Calculated properties

Crystal & Space group & Case & Theory & Result & experiment \\
\hline
Cs₂Zr₉Ru₁₂Al₅Sb₂ & P4̄m2, no. 115 & - & PBEsol & density 7.67 g/cm³; energy above the convex hull of competing phases 47 meV/atom; density of states at the Fermi level 0.68 per eV per atom & - \\
Y₂Ni & P3m1, no. 156 & - & PBEsol & density 5.59 g/cm³; energy above the convex hull of competing phases 58 meV/atom; density of states at the Fermi level 1.61 per eV per atom & - \\
Sc₂Te₂S & R3̄m, no. 166 & - & r²SCAN & density 4.64 g/cm³; energy above the convex hull of competing phases 101 meV/atom; cohesive energy 4.70 eV atom⁻¹ & - \\
Mg4SnGe11Se24 & P2 & - & r2SCAN+rVV10 & density 4.88 g/cm³; energy above the convex hull of competing phases 61 meV/atom; cohesive energy 3.49 eV atom⁻¹ & - \\
Hg₃InAsSF₄ & P3m1, no. 156 & - & r²SCAN & density 6.92 g/cm³; energy above the convex hull of competing phases 57 meV/atom; cohesive energy 2.73 eV atom⁻¹ & - \\
CsMn₂NbWSi₈O₂₄ & P2, no. 3 & - & r²SCAN & density 3.60 g/cm³; energy above the convex hull of competing phases 50 meV/atom; cohesive energy 6.21 eV atom⁻¹ & - \\
K₃W₂Si₂N₈ & P4̄, no. 81 & - & r²SCAN & density 4.14 g/cm³; energy above the convex hull of competing phases 50 meV/atom; cohesive energy 5.18 eV atom⁻¹; density of states at the Fermi level 0.25 per eV per atom & - \\
Lu₆Ni₁₆Ge₇ & Fm3̄m, no. 225 & - & r²SCAN & density 10.28 g/cm³; energy above the convex hull of competing phases 14 meV/atom; cohesive energy 4.95 eV atom⁻¹; density of states at the Fermi level 0.67 per eV per atom & - \\
CuIn₂PSe₂ & I4̄m2, no. 119 & - & r2SCAN+rVV10 & density 5.41 g/cm³; energy above the convex hull of competing phases 12 meV/atom; cohesive energy 3.53 eV atom⁻¹ & - \\
ScPt₅Ga₂ & I4/mmm, no. 139 & - & r²SCAN & density 15.81 g/cm³; energy above the convex hull of competing phases 29 meV/atom; cohesive energy 5.65 eV atom⁻¹; density of states at the Fermi level 0.18 per eV per atom & - \\
Ba₅PbBi₆O₁₇F & P1, no. 1 & - & r²SCAN & density 8.00 g/cm³; cohesive energy 4.45 eV atom⁻¹ & - \\
Rb₂KVSe₃S & Pnma, no. 62 & - & r2SCAN+rVV10 & density 3.50 g/cm³; energy above the convex hull of competing phases 7 meV/atom; cohesive energy 3.64 eV atom⁻¹ & - \\
Mn₂RhAg & P4/mmm, no. 123 & - & r²SCAN & density 8.82 g/cm³; energy above the convex hull of competing phases 18 meV/atom; cohesive energy 3.97 eV atom⁻¹; density of states at the Fermi level 0.18 per eV per atom & - \\
K₂MgSiS₄ & P4₂/mcm, no. 132 & - & r2SCAN+rVV10 & density 2.34 g/cm³; energy above the convex hull of competing phases 76 meV/atom; cohesive energy 3.93 eV atom⁻¹ & - \\
Sc2WAl3 & P4/mmm & - & r²SCAN & density 5.56 g/cm³; energy above the convex hull of competing phases 195 meV/atom; cohesive energy 4.70 eV atom⁻¹; density of states at the Fermi level 0.58 per eV per atom & - \\
LiFe6Ge6 & Immm & - & r²SCAN & density 7.30 g/cm³; cohesive energy 4.16 eV atom⁻¹; density of states at the Fermi level 0.357 per eV per atom & LiFe6Ge6 (hexagonal, P6/mmm): density = 7.21 g/cm³ (directly measured, not X-ray density) \\
K₃SbS₃ & P2₁3, no. 198 & - & r2SCAN+rVV10 & density 2.70 g/cm³; energy above the convex hull of competing phases -108 meV/atom; cohesive energy 3.28 eV atom⁻¹ & - \\
Nd₃Er₄Pt₃ & P6₃mc, no. 186 & - & r²SCAN & density 10.29 g/cm³; energy above the convex hull of competing phases 32 meV/atom; density of states at the Fermi level 1.01 per eV per atom & - \\
Ni(HNO₃)(NO₃)₂ & Cc, no. 9 & - & r2SCAN+U+rVV10 & density 2.53 g/cm³; energy above the convex hull of competing phases 17 meV/atom & - \\
ordered Ga₀.₂₅Al₀.₇₅N & P3m1, no. 156 & - & r²SCAN & density 4.03 g/cm³; energy above the convex hull of competing phases 6 meV/atom; cohesive energy 5.48 eV atom⁻¹ & - \\
Fe₇Pt & Im3̄m, no. 229 & - & r²SCAN & density 9.87 g/cm³; energy above the convex hull of competing phases 9 meV/atom; cohesive energy 4.91 eV atom⁻¹; density of states at the Fermi level 0.33 per eV per atom & - \\
V₂W & P3̄m1, no. 164 & non-spin-polarized & r²SCAN & density 11.19 g/cm³; cohesive energy 5.83 eV atom⁻¹; density of states at the Fermi level 1.242 per eV per atom & - \\
ordered CuIn₀.₅Al₀.₅Se₁.₅S₀.₅ & P1, no. 1 & - & r²SCAN & density 5.04 g/cm³; energy above the convex hull of competing phases 25 meV/atom; cohesive energy 3.73 eV atom⁻¹ & - \\
Bi₇Mg₅Te₁₆ & R3m, no. 160 & - & r2SCAN+rVV10 & density 6.77 g/cm³; energy above the convex hull of competing phases 36 meV/atom; cohesive energy 2.89 eV atom⁻¹; density of states at the Fermi level 0.31 per eV per atom & - \\